Relaxed structures from a DFT study of interstitial Cu at the In core of the 30° Shockley partial in InP (F-43m)

They can include metastable forms and reference structures, such as a clean host or a free molecule. Learned potentials proposed many of the starting structures, and made any amorphous part.

The defect in the dipole's cell (CuIn288P288, charge +3), relaxed in r2SCAN:
577
Lattice="22.3452 -20.4671 0.9988 21.172 20.4671 -0.9253 0 0 16.707" pbc="T T T"
P 13.006 9.783 -0.398
P 27.511 9.786 -0.257
In 15.433 10.624 -0.28
In 29.906 10.649 -0.344
P 15.466 13.193 -0.264
P 17.895 6.387 -0.226
P 25.139 6.375 -0.192
In 20.31 7.226 -0.19
In 27.533 7.239 -0.249
P 20.284 9.781 -0.21
In 22.695 10.629 -0.204
P 22.699 13.184 -0.17
In 17.894 14.034 -0.184
In 25.104 14.036 -0.203
In 25.196 3.824 -0.124
P 17.965 16.596 -0.1
P 25.13 16.59 -0.123
In 20.392 17.467 -0.073
In 15.859 0.442 0.039
In 22.938 0.413 0.032
P 13.522 -0.479 0.141
In 20.701 -2.984 0.176
In 13.549 -3.032 0.293
In 27.975 -3.005 0.262
P 30.524 -7.244 0.405
P 32.975 -3.771 0.412
In 11.176 -6.561 0.482
In 32.944 -6.364 0.503
P 11.227 -4.048 0.493
P 8.738 -7.281 0.617
In 6.345 -3.002 0.735
In 35.418 -2.954 0.83
P 6.39 -0.441 0.866
In 4.057 0.469 0.982
P 42.942 -0.439 1.073
In 40.554 0.43 1.125
P 35.611 -0.398 1.206
P 4.407 3.002 1.24
In 6.861 3.829 1.303
P 6.92 6.386 1.422
In 35.938 3.914 1.507
P 9.973 -0.635 1.63
P 35.975 6.451 1.55
In 9.359 7.195 1.621
P 11.892 2.92 1.719
P 33.521 3.161 1.697
In 31.13 7.317 1.713
P 31.13 9.851 1.734
In 11.794 10.654 1.673
In 14.302 3.822 1.847
P 14.244 6.38 1.767
P 28.755 6.402 1.833
P 16.654 9.785 1.818
In 26.306 10.634 1.841
In 28.787 3.854 1.896
P 21.523 6.376 1.907
In 16.667 7.225 1.851
In 23.929 7.228 1.897
P 23.902 9.781 1.882
In 19.074 10.628 1.876
P 19.093 13.188 1.907
P 26.304 13.186 1.873
In 21.508 14.042 1.927
P 31.255 -0.467 2.014
P 19.184 2.975 1.959
P 26.412 2.968 1.969
In 21.592 3.823 1.978
P 21.566 16.601 2.012
In 23.979 17.468 1.99
P 24.16 -0.449 2.129
In 12.243 0.41 2.144
In 19.349 0.427 2.141
In 26.542 0.417 2.104
In 21.94 -16.617 2.239
P 16.95 -0.426 2.188
In 33.487 0.678 2.164
P 19.523 -17.483 2.282
P 22.004 -14.061 2.329
In 24.423 -13.213 2.339
In 21.993 -6.394 2.344
P 21.925 -3.84 2.271
In 17.103 -2.977 2.301
In 24.333 -3 2.284
In 17.212 -13.176 2.39
P 24.442 -10.654 2.373
P 17.203 -10.63 2.422
In 19.615 -9.787 2.373
In 26.863 -9.817 2.421
P 26.852 -7.255 2.393
P 19.582 -7.235 2.359
In 14.754 -6.396 2.446
P 29.225 -3.852 2.376
P 14.71 -3.843 2.408
In 31.637 -2.984 2.426
In 29.271 -6.418 2.472
In 9.961 -3.098 2.475
P 31.726 -10.693 2.568
In 12.376 -9.803 2.566
P 12.358 -7.26 2.608
P 34.165 -7.23 2.615
In 7.53 -6.429 2.712
In 36.601 -6.418 2.815
P 7.558 -3.881 2.772
In 7.82 0.429 2.8
P 36.666 -3.849 2.892
In 39.117 -3.02 2.995
P 2.968 -0.44 3.087
In 0.584 0.436 3.135
P 39.376 -0.466 3.2
In 37.003 0.377 3.279
P 8.134 2.927 3.376
P 37.092 2.954 3.552
In 10.592 3.719 3.746
P 10.583 6.304 3.731
In 34.778 7.285 3.654
In 32.339 4.009 3.804
P 32.347 6.526 3.795
In 13 7.202 3.838
P 13.007 9.778 3.778
In 29.916 10.68 3.83
In 27.543 7.248 3.925
P 27.523 9.798 3.921
In 15.432 10.623 3.897
P 15.46 13.19 3.914
P 15.527 2.97 3.972
P 30.017 2.984 3.967
In 17.951 3.818 4.03
P 17.887 6.375 3.952
P 25.148 6.382 3.986
In 20.303 7.223 3.988
P 20.285 9.781 3.967
In 22.697 10.635 3.973
P 22.713 13.194 4.006
In 17.887 14.029 3.998
In 25.122 14.055 3.974
In 30.097 0.423 4.115
P 22.817 2.97 4.076
In 25.21 3.831 4.053
P 17.951 16.59 4.088
P 25.187 16.615 4.053
In 20.375 17.459 4.11
P 27.736 -0.458 4.219
P 20.582 -0.438 4.219
In 15.662 0.426 4.239
In 22.968 0.42 4.21
P 23.13 -17.476 4.322
In 25.555 -16.613 4.333
In 18.324 -16.618 4.38
P 25.628 -14.057 4.431
In 20.804 -13.204 4.423
P 23.207 -7.244 4.439
In 18.379 -6.39 4.45
P 25.564 -3.851 4.391
P 18.318 -3.838 4.383
In 20.718 -2.989 4.354
In 27.976 -3.006 4.435
P 13.223 -0.433 4.369
P 18.389 -14.062 4.463
In 28.054 -13.216 4.501
P 28.09 -10.651 4.52
P 20.812 -10.647 4.459
In 16.007 -9.788 4.522
In 23.229 -9.802 4.457
P 15.976 -7.242 4.517
In 25.624 -6.411 4.47
In 13.476 -2.981 4.474
P 13.605 -10.649 4.619
In 30.517 -9.812 4.636
P 30.532 -7.231 4.577
P 32.991 -3.732 4.568
In 11.113 -6.346 4.667
In 32.949 -6.337 4.671
P 11.057 -3.76 4.686
P 8.731 -7.242 4.794
In 6.432 -2.998 4.903
In 35.473 -3.009 4.993
P 6.729 -0.439 4.992
In 33.689 0.6 4.952
In 4.285 0.427 5.128
P 42.892 -0.448 5.27
In 40.518 0.431 5.329
P 35.894 -0.499 5.425
P 4.442 2.981 5.405
In 6.883 3.812 5.46
P 6.931 6.375 5.585
In 35.997 3.887 5.681
P 35.972 6.43 5.728
In 9.363 7.195 5.789
In 11.794 10.654 5.844
P 11.841 2.886 5.926
P 33.544 3.142 5.889
P 14.23 6.356 5.948
In 31.116 7.335 5.877
P 31.127 9.864 5.91
In 14.272 3.791 6.035
In 28.81 3.844 6.045
P 28.757 6.394 6.01
In 16.655 7.213 6.027
P 16.648 9.776 5.995
In 26.304 10.629 6.015
P 19.189 2.976 6.132
P 21.524 6.377 6.082
In 23.929 7.228 6.072
P 23.9 9.78 6.058
In 19.069 10.623 6.053
P 19.094 13.184 6.084
P 26.297 13.179 6.055
In 21.509 14.042 6.1
P 31.45 -0.406 6.219
P 26.428 2.975 6.151
In 21.595 3.825 6.151
P 21.572 16.602 6.183
In 23.984 17.478 6.151
P 16.969 -0.434 6.286
P 24.16 -0.446 6.322
In 19.361 0.427 6.278
In 26.539 0.427 6.284
In 21.935 -16.611 6.414
P 19.519 -17.481 6.452
P 22.003 -14.056 6.505
In 24.421 -13.198 6.516
P 24.447 -10.641 6.548
P 19.582 -7.236 6.543
In 21.993 -6.395 6.524
P 14.71 -3.851 6.534
P 21.926 -3.839 6.456
P 29.27 -3.814 6.546
In 17.102 -2.984 6.457
In 24.335 -2.999 6.463
In 17.213 -13.184 6.562
P 17.202 -10.635 6.606
In 19.615 -9.79 6.553
In 26.871 -9.803 6.599
P 26.868 -7.237 6.569
In 14.76 -6.401 6.602
In 29.29 -6.393 6.643
In 31.707 -2.983 6.629
In 12.103 0.403 6.564
P 31.727 -10.694 6.741
In 12.376 -9.803 6.693
P 12.36 -7.263 6.694
P 34.163 -7.23 6.783
In 7.524 -6.444 6.905
In 9.926 -3.097 6.915
Cu 32.155 1.624 6.88
In 36.603 -6.437 7.004
P 7.526 -3.9 6.995
P 36.668 -3.87 7.093
In 39.112 -3.016 7.186
P 2.995 -0.427 7.184
In 7.678 0.446 7.225
In 0.603 0.436 7.269
P 39.364 -0.462 7.429
In 37.014 0.454 7.506
P 8.089 2.964 7.577
P 9.93 -0.626 7.739
P 37.135 2.997 7.751
In 34.799 7.333 7.821
In 10.56 3.739 7.942
P 10.574 6.318 7.909
In 32.377 4.107 8.035
P 32.355 6.591 7.975
In 12.995 7.206 8.013
P 13.006 9.782 7.952
In 29.903 10.653 8.016
P 15.554 2.975 8.145
P 30.067 2.97 8.125
P 17.892 6.388 8.128
In 27.536 7.236 8.1
P 20.283 9.782 8.144
P 27.512 9.783 8.098
In 15.434 10.618 8.078
In 22.694 10.631 8.149
P 15.468 13.186 8.1
In 17.964 3.837 8.201
In 25.202 3.827 8.226
P 25.141 6.377 8.163
In 20.308 7.228 8.163
P 22.698 13.185 8.185
In 17.894 14.033 8.176
In 25.104 14.038 8.152
P 25.129 16.591 8.232
P 22.809 2.968 8.252
P 17.965 16.596 8.269
In 20.394 17.465 8.289
P 27.747 -0.468 8.39
P 20.541 -0.43 8.402
In 15.857 0.443 8.391
In 22.941 0.417 8.393
In 30.104 0.376 8.351
P 23.136 -17.476 8.49
In 25.564 -16.616 8.493
In 20.703 -2.981 8.53
P 13.52 -0.478 8.494
In 18.373 -16.602 8.562
P 18.399 -14.05 8.641
P 25.63 -14.059 8.596
In 20.814 -13.196 8.601
P 20.82 -10.642 8.637
In 23.236 -9.798 8.636
P 23.215 -7.241 8.616
In 18.37 -6.38 8.627
In 25.631 -6.408 8.646
P 18.298 -3.826 8.562
P 25.574 -3.848 8.566
In 13.548 -3.031 8.646
In 27.99 -3.023 8.609
In 28.06 -13.229 8.668
P 28.088 -10.661 8.695
In 16 -9.77 8.697
P 15.96 -7.222 8.697
P 13.584 -10.595 8.792
In 30.514 -9.822 8.811
P 30.524 -7.24 8.754
In 11.176 -6.559 8.835
P 11.226 -4.047 8.846
P 32.982 -3.775 8.766
In 32.947 -6.378 8.852
P 8.737 -7.278 8.973
In 6.346 -3.003 9.088
In 35.433 -3.024 9.164
P 6.39 -0.442 9.222
In 4.058 0.469 9.341
P 35.703 -0.452 9.525
P 42.949 -0.441 9.451
In 40.565 0.429 9.518
P 4.406 3.002 9.594
In 6.86 3.829 9.656
In 33.524 0.692 9.827
In 36.008 3.949 9.84
P 6.92 6.386 9.775
P 35.983 6.475 9.897
P 9.973 -0.636 9.982
In 9.359 7.193 9.974
In 11.795 10.646 10.025
P 11.891 2.92 10.072
P 33.582 3.173 10.071
P 14.243 6.38 10.12
In 31.127 7.327 10.101
P 31.13 9.857 10.098
In 14.301 3.823 10.2
In 28.812 3.839 10.227
P 28.763 6.389 10.18
In 16.666 7.224 10.207
In 23.925 7.23 10.248
P 16.653 9.784 10.177
P 23.901 9.782 10.235
In 19.073 10.627 10.232
In 26.305 10.634 10.193
P 26.305 13.186 10.225
P 19.181 2.976 10.311
P 26.431 2.968 10.313
In 21.588 3.825 10.328
P 21.521 6.378 10.259
P 19.094 13.187 10.265
In 21.509 14.041 10.283
In 23.981 17.468 10.347
P 21.569 16.599 10.372
P 16.946 -0.425 10.541
P 24.175 -0.445 10.485
P 31.396 -0.447 10.464
In 12.242 0.41 10.497
In 19.344 0.428 10.493
In 26.559 0.42 10.477
P 19.537 -17.48 10.64
In 21.953 -16.613 10.595
P 21.931 -3.836 10.623
In 24.34 -2.998 10.638
P 22.007 -14.058 10.683
In 17.229 -13.166 10.739
In 24.428 -13.209 10.692
P 24.447 -10.649 10.726
In 19.621 -9.782 10.726
P 19.586 -7.23 10.711
P 26.861 -7.246 10.747
In 21.998 -6.39 10.697
P 29.248 -3.837 10.732
In 17.102 -2.977 10.654
P 17.208 -10.622 10.774
In 26.868 -9.811 10.775
In 14.755 -6.394 10.799
In 29.283 -6.412 10.826
P 14.709 -3.842 10.761
In 9.962 -3.098 10.828
In 31.676 -3.012 10.804
P 31.725 -10.694 10.921
In 12.378 -9.8 10.918
P 12.358 -7.258 10.96
P 34.164 -7.237 10.968
In 7.53 -6.428 11.068
P 7.558 -3.881 11.126
In 36.599 -6.424 11.176
In 7.823 0.43 11.153
P 36.653 -3.847 11.262
In 39.102 -3.013 11.354
P 2.972 -0.44 11.448
In 0.589 0.436 11.504
P 39.288 -0.447 11.567
In 36.934 0.485 11.644
P 8.134 2.928 11.729
P 37.113 3.022 11.917
In 34.785 7.289 12.012
In 10.593 3.72 12.1
P 10.583 6.304 12.084
P 13.006 9.778 12.133
In 32.324 3.957 12.182
P 32.365 6.48 12.153
In 13 7.202 12.192
In 29.915 10.682 12.193
P 15.525 2.97 12.326
P 29.996 2.999 12.338
P 17.886 6.374 12.307
P 25.145 6.383 12.334
In 20.302 7.222 12.342
In 27.54 7.245 12.272
P 20.286 9.78 12.321
P 27.523 9.795 12.27
In 15.43 10.627 12.255
In 22.697 10.634 12.327
P 15.457 13.197 12.276
In 25.124 14.054 12.328
P 22.815 2.97 12.42
In 17.949 3.817 12.384
In 25.207 3.834 12.394
P 22.716 13.192 12.361
In 17.885 14.035 12.352
P 17.944 16.599 12.442
P 25.191 16.613 12.407
In 30.136 0.465 12.523
In 20.371 17.461 12.465
P 27.782 -0.456 12.575
P 20.577 -0.439 12.568
In 15.659 0.426 12.592
In 22.962 0.42 12.557
P 23.133 -17.475 12.682
In 18.364 -16.598 12.738
In 25.557 -16.613 12.69
P 18.318 -3.838 12.736
P 25.57 -3.845 12.744
In 20.717 -2.989 12.706
P 13.221 -0.433 12.722
P 25.627 -14.057 12.785
P 18.396 -14.046 12.82
In 20.813 -13.195 12.777
P 20.817 -10.64 12.814
In 23.233 -9.797 12.811
P 23.211 -7.239 12.793
In 18.379 -6.39 12.803
In 25.629 -6.407 12.824
In 13.476 -2.982 12.828
In 27.985 -3.012 12.795
In 28.053 -13.218 12.855
P 28.086 -10.654 12.875
In 16.007 -9.788 12.875
P 15.975 -7.242 12.87
P 30.524 -7.241 12.935
P 32.973 -3.775 12.942
P 13.602 -10.647 12.971
In 30.514 -9.821 12.99
In 32.946 -6.374 13.033
In 11.114 -6.348 13.023
P 11.058 -3.762 13.04
P 8.73 -7.242 13.15
In 6.434 -2.997 13.257
P 6.735 -0.439 13.346
In 35.423 -3.014 13.35
In 4.293 0.427 13.483
P 42.86 -0.444 13.622
P 35.694 -0.442 13.712
In 40.479 0.436 13.684
P 4.444 2.981 13.761
In 6.885 3.813 13.815
P 6.931 6.375 13.938
In 35.99 3.941 14.035
P 35.978 6.47 14.092
In 9.363 7.194 14.143
In 33.537 0.677 14.234
In 31.132 7.308 14.248
In 11.795 10.65 14.202
P 11.841 2.886 14.28
P 33.566 3.161 14.257
P 14.23 6.357 14.303
P 16.649 9.776 14.348
P 31.13 9.843 14.259
In 14.273 3.792 14.39
In 28.767 3.866 14.421
P 21.524 6.375 14.434
P 28.751 6.409 14.359
In 16.655 7.212 14.381
In 23.929 7.226 14.425
P 23.901 9.777 14.411
In 19.07 10.623 14.405
In 26.304 10.626 14.367
P 19.095 13.184 14.434
P 26.298 13.177 14.407
P 19.19 2.974 14.484
P 26.401 2.968 14.492
In 21.596 3.823 14.501
In 21.511 14.042 14.452
P 21.573 16.601 14.533
In 23.985 17.477 14.503
P 31.367 -0.451 14.635
P 16.967 -0.436 14.639
In 19.358 0.426 14.63
In 26.532 0.418 14.635
P 24.153 -0.449 14.661
P 19.517 -17.479 14.818
In 21.936 -16.611 14.774
P 21.925 -3.839 14.808
In 17.101 -2.986 14.811
In 24.332 -3 14.817
P 22 -14.056 14.861
In 17.222 -13.169 14.923
In 24.419 -13.201 14.871
P 24.443 -10.644 14.903
In 19.617 -9.784 14.908
P 19.582 -7.232 14.896
P 26.858 -7.246 14.925
In 21.993 -6.394 14.878
P 14.71 -3.853 14.887
P 29.243 -3.838 14.911
In 12.104 0.403 14.918
P 17.204 -10.624 14.961
In 26.866 -9.81 14.955
P 12.36 -7.269 15.048
In 14.759 -6.404 14.957
In 29.279 -6.412 15.006
In 31.67 -3.013 14.986
P 31.727 -10.695 15.096
In 12.375 -9.81 15.052
P 34.162 -7.235 15.147
In 7.523 -6.442 15.26
P 7.527 -3.899 15.349
In 9.927 -3.098 15.269
In 36.593 -6.411 15.358
P 36.64 -3.836 15.451
In 39.092 -3.011 15.535
P 2.994 -0.427 15.531
In 0.601 0.437 15.61
In 7.682 0.447 15.579
P 39.276 -0.448 15.762
In 36.911 0.465 15.876
P 8.091 2.964 15.931
P 9.932 -0.627 16.094
P 37.101 3.01 16.104
In 34.767 7.313 16.197
In 10.562 3.74 16.297
P 10.575 6.319 16.264
P 32.349 6.5 16.321
In 32.31 3.974 16.356
In 12.996 7.207 16.369
P 15.557 2.975 16.499
P 29.978 3.007 16.498
P 22.803 2.964 16.604
In 17.968 3.835 16.555
P 27.733 -0.457 16.727
In 30.079 0.467 16.661
P 23.136 -17.477 16.846
In 25.564 -16.616 16.847
P 20.538 -0.433 16.752
In 18.345 -16.604 16.921
P 25.564 -3.85 16.919
P 18.295 -3.83 16.915
P 18.394 -14.052 16.999
P 25.629 -14.06 16.951
In 20.808 -13.199 16.958
In 28.06 -13.231 17.022
P 28.088 -10.664 17.049
P 20.817 -10.645 16.991
In 23.232 -9.801 16.991
P 23.21 -7.245 16.97
In 18.365 -6.384 16.982
In 25.625 -6.409 17.001
In 15.99 -9.779 17.055
P 15.956 -7.229 17.052
P 13.576 -10.611 17.151
In 30.514 -9.823 17.166
